Computed values

crystal & space group & theory & remark & net moment [μB/atom] \\
\hline
F$_{6}$Na$_{3}$Tl & R3 & r2SCAN & - & 0.0 \\
AuBr2F & C2/m & r2SCAN+rVV10 & - & 0.0 \\
Al$_{6}$BaGe$_{2}$ & P4/mmm & r2SCAN & - & 0.0 \\
AcBN$_{2}$ & Cmc2$_{1}$ & r2SCAN & - & 0.0 \\
Nb$_{2}$O$_{7}$Sr$_{3}$ & I4/mmm & r2SCAN+rVV10 & - & 0.0 \\
KMoNbO$_{6}$ & Pmn2$_{1}$ & r2SCAN & - & 0.0 \\
ISbTe & Pnma & r2SCAN+rVV10 & - & 0.0 \\
Ni$_{16}$P$_{6}$Ru$_{4}$Ti$_{3}$ & Cm & r2SCAN & - & 0.0 \\
monoclinic NiP2 & C2/c & PBEsol & - & 0.0 \\
AsBaCa & I4/mmm & r2SCAN+rVV10 & - & 0.0 \\
Br$_{2}$HK & I4/mcm & r2SCAN+rVV10 & - & 0.0 \\
LaNiNH & P42/mmc & r2SCAN & - & 0.0 \\
FeHfSn & F$\bar{4}$3m & r2SCAN & - & 0.6 \\
CdCuNNi$_{2}$ & P4/mmm & r2SCAN & - & 0.0 \\
BaSe$_{2}$Y$_{3}$Zn$_{4}$ & R$\bar{3}$m & r2SCAN & - & 0.0 \\
Ge$_{3}$MnTe$_{4}$ & R3m & r2SCAN+rVV10 & - & 0.0 \\
GeLi$_{2}$O$_{3}$ & Pna2$_{1}$ & r2SCAN & - & 0.0 \\
Ga$_{2}$LiN$_{4}$V & I$\bar{4}$2m & PBEsol & - & 0.0 \\
B$_{2}$CaO$_{4}$-I & - & r2SCAN & - & 0.0 \\
Ga$_{2}$LaRh$_{3}$ & P6/mmm & r2SCAN+rVV10 & - & 0.0 \\
H$_{6}$LaNi$_{2}$ & P6/mmm & r2SCAN & - & 0.0 \\
Bi$_{2}$La$_{4}$O$_{10}$SSe$_{2}$ & P1 & r2SCAN & - & 0.0 \\
Ba2Ag2O & Ibam & HSE06 & - & 0.0 \\
CaHSi & P$\bar{3}$m1 & r2SCAN+rVV10 & - & 0.0 \\
CaO$_{4}$U & R$\bar{3}$m & r2SCAN & - & 0.0 \\
fluoborite (BF$_{3}$Mg$_{3}$O$_{3}$) & - & r2SCAN & - & 0.0 \\
BBr$_{2}$Ta$_{2}$ & P$\bar{3}$m1 & r2SCAN+rVV10 & - & 0.0 \\
AuSe$_{2}$ & Pa$\bar{3}$ & r2SCAN & - & 0.0 \\
Lu$_{2}$Se$_{4}$Zr & Cmmm & r2SCAN+rVV10 & the magnetic order is undecided & 0.0 \\
CoF$_{4}$Li & P2$_{1}$/c & r2SCAN+U & - & 0.0 \\
AlF$_{6}$LiSn & R3m & r2SCAN & - & 0.0 \\
CaClHO & P6$_{3}$mc & r2SCAN+rVV10 & - & 0.0 \\